product complex of the gas-phase ligand exchange Ni(CH2CHCH2)Cp + SiH2Cl2 → NiCpCl + SiH2ClCH2CHCH2, in the singlet electronic state; ωB97X-D3(BJ); separation of the silicon and carbon atoms between which the reaction forms a bond: 1.87 Å; silicon-carbon bond order from Mayer analysis for the bond that the reaction forms: 1.05